Simulation summary

Q: What does r²SCAN give for MgCd5ZnTe7 in R3m (-2% uniaxial strain along [11-20])?
A: The mean transverse strain is 0.654 %.

Task: estimate the r²SCAN result for In6N5As in P31m, trigonal (-1.6% [11-20] uniaxial strain).
Answer: mean transverse strain 0.500 %

Q: What does r²SCAN give for Sc3CoIn in P63/mmc (-0.8% uniaxial strain along [1-100])?
A: The mean transverse strain is 0.238 %.

Task: estimate the HSE result for GeS2 in I-42d (-3% uniaxial strain along [001]).
Answer: mean transverse strain 1.542 %

Task: estimate the r²SCAN result for YRu4Si6 in I-42m (-1.5% uniaxial strain along [110]).
Answer: mean transverse strain 0.444 %

Q: What does r2SCAN+D3(BJ) give for 1T-niobium disulfide (-1.2% [1-100] uniaxial strain)?
A: The mean transverse strain is 0.242 %.

Q: What does r²SCAN give for ThCr2Si2-type BaRh2As2 (+1% [001] uniaxial strain)?
A: The mean transverse strain is -0.277 %.

Q: What does GGA-PBEsol give for DyPtSb in I-4m2 (+1% uniaxial strain along [001])?
A: The mean transverse strain is -0.306 %.

Task: estimate the r²SCAN result for Ir2Rh3Ag in P3m1, trigonal (-1.5% [0001] uniaxial strain).
Answer: mean transverse strain 0.438 %

Task: estimate the r²SCAN result for La9Co2NiBi3 in P-3m1, trigonal (-2.4% [1-100] uniaxial strain).
Answer: mean transverse strain 0.966 %

Q: What does r²SCAN give for C40 titanium disilicide in P6222, hexagonal (+0.5% [1-100] uniaxial strain)?
A: The mean transverse strain is -0.056 %.

Q: What does HSE give for MgZnGeSiAs4 in I-4, tetragonal (+1.2% [110] uniaxial strain)?
A: The mean transverse strain is -0.334 %.

Task: estimate the GGA-PBEsol result for MnCo2InN in P4/mmm (+0.8% uniaxial strain along [001]).
Answer: mean transverse strain -0.147 %

Task: estimate the r²SCAN result for ZrPo in P63/mmc (+1% uniaxial strain along [1-100]).
Answer: mean transverse strain -0.308 %

Task: estimate the HSE result for InAl5As3P3 in P3m1, trigonal (-2.25% [11-20] uniaxial strain).
Answer: mean transverse strain 0.552 %

Q: What does r²SCAN give for Cu3AuS2 in R32, rhombohedral (+4.5% [0001] uniaxial strain)?
A: The mean transverse strain is -0.930 %.

Task: estimate the GGA-PBEsol result for Eu2Zn7Al in P-4m2, tetragonal (-1% [110] uniaxial strain).
Answer: mean transverse strain 0.337 %

Task: estimate the HSE result for Zn5In2S8 in I-4m2, tetragonal (+1.6% [110] uniaxial strain).
Answer: mean transverse strain -0.530 %

Q: What does GGA-PBEsol give for thallium arsenic selenide in R3m, rhombohedral (+2.25% [1-100] uniaxial strain)?
A: The mean transverse strain is -0.989 %.

Task: estimate the HSE result for PtZr3S6Se2 in R-3m, rhombohedral (-1.6% [0001] uniaxial strain).
Answer: mean transverse strain 0.349 %

Task: estimate the r²SCAN result for Ti2Fe2Ir2SnAl in P-4m2, tetragonal (-2% [110] uniaxial strain).
Answer: mean transverse strain 0.675 %

Q: What does HSE give for LaGaN2 in P3121 (-1.2% uniaxial strain along [0001])?
A: The mean transverse strain is 0.305 %.

Task: estimate the r²SCAN result for Ni9GeSb2 in P4/mmm (-2% uniaxial strain along [001]).
Answer: mean transverse strain 0.736 %

Task: estimate the r2SCAN+rVV10 result for In3GaN3Sb in P3m1, trigonal (+1.5% [0001] uniaxial strain).
Answer: mean transverse strain -0.090 %

Task: estimate the r²SCAN result for In5AlP5Sb in P3m1 (+1% uniaxial strain along [1-100]).
Answer: mean transverse strain -0.297 %

Task: estimate the GGA-PBEsol result for NaSn2As2 in R-3m, rhombohedral (+0.75% [1-100] uniaxial strain).
Answer: mean transverse strain -0.242 %

Task: estimate the r²SCAN result for Si3Ge6C in R3m, rhombohedral (+2% [0001] uniaxial strain).
Answer: mean transverse strain -0.317 %

Q: What does r²SCAN give for In6AlSb7 in R3m, rhombohedral (-1% [0001] uniaxial strain)?
A: The mean transverse strain is 0.228 %.

Task: estimate the r²SCAN result for Tl3SeO4F in I4/mcm (-1.2% uniaxial strain along [001]).
Answer: mean transverse strain 0.501 %

Task: estimate the r²SCAN result for Ta7Mo in R-3m (+1.2% uniaxial strain along [1-100]).
Answer: mean transverse strain -0.431 %

Q: What does HSE give for AlB4N5 in I-4, tetragonal (+1.5% [001] uniaxial strain)?
A: The mean transverse strain is -0.352 %.

Task: estimate the r²SCAN result for Rb3NiO2 in P42/mnm (+2.25% uniaxial strain along [110]).
Answer: mean transverse strain -0.722 %